Calculated properties

We ran PBE on a (010) slab of MgCaSi (about 9 Å thick, with Na for the outermost Mg) and found that its work function φ is 3.0 eV.
When a sheet of GeBi2Te4 (R-3m) (1 layer) is calculated with vdW-DF-C09, the E$_{vac}$ − E$_{VBM}$ is 5.2 eV.
When the (11$\bar{2}$0) facet of Ga$_{2}$In$_{3}$P$_{4}$As (#160) (8.2 Å film) is calculated with PBE, the calculated E$_{g}$^dir is 1.301 eV.
We ran PBE+D3(BJ) on SbVC$_{2}$ (#160) (remark: without LO-TO splitting) and found that its highest optical phonon frequency at Γ is 710 1/cm.
When Ag substituting for Al in Al (I4/mmm) (1 in 36) is calculated with LDA, the electronic density of states near the Fermi level (within about 0.4 eV) is 0.398 states/eV per atom.
When a neutral missing titanium atom ($\mathrm{v_{Ti}}$) (site 2 of 2) in Ti$_{2}$N$_{2}$ClBr (#160) (24-atom cell, from the pure elements) is calculated with PET-OMat-S+D3(BJ) (machine-learned potential), the formation enthalpy is 10.0 eV.
When Sn$_{3}$Au (#123) is calculated with PBEsol, the calculated energy band gap is 0.0 eV.
We ran LDA on Si substituting for P in Mg2SnPCl3 (P4/mmm) (1 in 4) and found that its substitutional energy is 0.9 eV.
We ran PBE on the (0 1 0) facet of SnGe$_{4}$Si (#44) (6.2 Å film, hydrogen-capped) and found that its E$_{vac}$ − E$_{VBM}$ is 4.5 eV.
We ran PBE+SOC on the (1 1 0) facet of zinc-blende SnGe (4.3 Å film, hydrogen-capped) and found that its E$_{vac}$ − E$_{VBM}$ is 4.9 eV.
We ran PBE on the (1 0 0) facet of Al$_{2}$NiPt (#31) (6.2 Å film) and found that its work function φ is 4.7 eV.
We ran HSE03 on a silicon-for-arsenic substitution ($\mathrm{Si_{As}}$) (site 3 of 3) in a sheet of Ge$_{2}$AsP (11.1% Si) (remark: doubtful) and found that its electron affinity (EA) is 4.8 eV.
When ScInO$_{3}$ (#161) is calculated with PBEsol, the mean atomic volume is 12 Å3/atom.
We ran PBEsol on SnRb$_{2}$Br$_{4}$Cl$_{2}$ (#139) and found that its highest phonon frequency at q = 0 for the cell used in the calculation is 287.7 1/cm and its ΔH$_{mix}$ relative to Rb$_{2}$SnBr$_{6}$ (Fm$\bar{3}$m) and Rb$_{2}$SnCl$_{6}$ (Fm$\bar{3}$m) is 3.790 meV atom⁻¹.
We ran PBEsol on Bi substituting for Sn (site 2 of 2) in MgZnSn2O6 (R3) (1 in 8) and found that its cell length a is 5.327 Å, its unit cell dimension c is 14.12 Å, its average of the 6 shortest interatomic distances from the doping site is 2.243 Å and its volumetric strain based on volume per atom is 1.468 %.
We ran PBE on Pb$_{4}$O$_{2}$SeTe (#10) and found that its mean atomic volume is 25 Å3/atom.
We ran rev-vdW-DF2 on a nanosheet of NiPtS$_{2}$ (#160) (2 layers) and found that its electronic density of states near the Fermi level (within about 0.2 eV) is 0.589 states/eV per atom.
When a bismuth-for-antimony substitution ($\mathrm{Bi_{Sb}}$) in Au$_{5}$Sb (#155) (1 in 4) is calculated with TPSS, the electronic density of states near the Fermi level (within about 0.4 eV) is 0.281 states/eV per atom.
When the (100) surface of ZrO2 (Pca21) (13.3 Å film) is calculated with r²SCAN+rVV10, the surface energy per unit area is 1.8 J m-2. As measured, ZrO2 (monoclinic, P21/c) has a mean surface energy of 2.9 J/m² (surface enthalpy, hydrated surface, averaged over facets, calorimetry on nanoparticles).
When RhAuPb4 (I422) is calculated with PBEsol, the cell length a is 6.956 Å, the unit cell dimension c is 5.771 Å, the ρ$_{calc}$ is 13.42 g/cc, the average nearest-neighbor distance is 2.951 Å and the average distance from Au to its 10 nearest neighbors is 2.964 Å.
When GaN (P63mc) (under +4.5% of biaxial strain in the (0001) plane) is calculated with r²SCAN+D3(BJ), the calculated largest energy gap near the Fermi level is 1.607 eV and the calculated E$_{LUMO}$ − E$_{HOMO}$ is 1.607 eV. Experimentally, unstrained GaN (wurtzite, P63mc) has a band gap of 3.4 eV (at Γ).
We ran PBEsol on a neutral missing carbon atom ($\mathrm{v_{C}}$) in zinc-blende HfC (32-atom cell, C-rich) and found that its formation enthalpy is 1.0 eV.
When In substituting for Ge (site 2 of 3) in Ge3BrI5 (P3m1) (8.33% In) is calculated with r²SCAN+rVV10 (remark: doubtful: the moment doesn't fit the electron count, so bands are partly filled on this k-mesh), the net spin magnetisation per cell is 0.778 Bohr magnetons and the largest atomic spin magnetic moment is 0.239 Bohr magnetons.
We ran r2SCAN on Br substituting for Se in TiSnS3Se (P3m1) (1 in 4) (remark: doubtful: it includes the strain energy of another functional's geometry) and found that its substitutional energy is -0.5 eV.
We ran GFN1-xTB (tight binding) on MoW$_{2}$NbS$_{8}$ (#156) and found that its electronic density of states near the Fermi level (within about 0.4 eV) is 0.249 states/eV per atom.
When the (11$\bar{2}$0) facet of AlTlPAs (#156) (10.3 Å film) is calculated with PBEsol, the E$_{vac}$ − E$_{VBM}$ is 5.0 eV.
We ran LDA on a neutral missing tin atom ($\mathrm{v_{Sn}}$) in SnMg$_{2}$SiN$_{4}$ (#82) (32-atom cell) and found that its net spin magnetisation per cell is 4 Bohr magnetons and its largest atomic spin magnetic moment is 0.510 Bohr magnetons.
When the (11-20) surface of GaAlN2 (P3m1) (7.9 Å film) is calculated with revPBE (remark: doubtful: it includes the strain energy of another functional's geometry), the surface energy per unit area is 2.0 J m-2.
When a neutral fluorine interstitial ($\mathrm{F_{i}}$) in cubic perovskite BaLiF$_{3}$ (40-atom cell, from the pure elements) is calculated with PBE, the formation enthalpy is 1.3 eV.
When a scandium-for-niobium substitution ($\mathrm{Sc_{Nb}}$) in Co$_{4}$NbTi (#216) (1 in 4) is calculated with revPBE, the electronic density of states near the Fermi level (within about 0.4 eV) is 1.405 states/eV per atom.
We ran MACE-MPA-0 (machine-learned potential) on the (1 0 0) facet of Cu$_{2}$SrO$_{3}$ (#59) (8.0 Å film) and found that its surface energy per unit area is 0.7 J m-2.
We ran PBEsol on a neutral missing aluminum atom ($\mathrm{v_{Al}}$) (site 3 of 4) in Al$_{4}$InSb$_{5}$ (#1) (30-atom cell) and found that its largest atomic spin magnetic moment is 0.083 Bohr magnetons.